Simulation summary

Task: estimate the r2SCAN+rVV10 result for orthorhombic Y3MgN (No. 63).
Answer: net moment 0.16 μB/atom

Q: What does GGA-PBEsol give for PdAl2 (Fm-3m)?
A: The net moment is 0.00 μB/atom.

Task: estimate the r2SCAN meta-GGA result for monoclinic CaSb2 (No. 11).
Answer: net moment 0.00 μB/atom

Task: estimate the r2SCAN meta-GGA result for Rb2Zr2O5 (C2/m).
Answer: net moment 0.00 μB/atom

Q: What does r2SCAN meta-GGA give for tetragonal Li4MoO5 (No. 79)?
A: The net moment is 0.00 μB/atom.

Q: What does HSE06 hybrid DFT give for KAgSe (P4/nmm)?
A: The net moment is 0.00 μB/atom.

Task: estimate the r2SCAN+rVV10 result for hexagonal SnNbSe2 (No. 187).
Answer: net moment 0.00 μB/atom

Q: What does r2SCAN+rVV10 give for MnCl3 (C2/c)?
A: The net moment is 1.00 μB/atom.

Q: What does r2SCAN meta-GGA give for hexagonal ScRuGe (No. 189)?
A: The net moment is 0.00 μB/atom.

Task: estimate the r2SCAN meta-GGA result for hexagonal Zr6PdSb2 (No. 189).
Answer: net moment 0.00 μB/atom

Q: What does r2SCAN meta-GGA give for La3Sb (P63/mmc) (remark: the magnetic order is undecided)?
A: The net moment is 0.13 μB/atom.

Task: estimate the r2SCAN+rVV10 result for LaTcN2 (P4/mmm) (remark: the magnetic order is undecided).
Answer: net moment 0.00 μB/atom

Task: estimate the HSE06 hybrid DFT result for MgCrMoO4 (C2).
Answer: net moment 0.00 μB/atom

Task: estimate the r2SCAN meta-GGA result for tetragonal KICl4 (No. 124).
Answer: net moment 0.00 μB/atom

Task: estimate the r2SCAN meta-GGA result for rhombohedral Cs2Cd6As5 (No. 160).
Answer: net moment 0.00 μB/atom

Task: estimate the HSE06 hybrid DFT result for BiSnSbO6 (P312).
Answer: net moment 0.00 μB/atom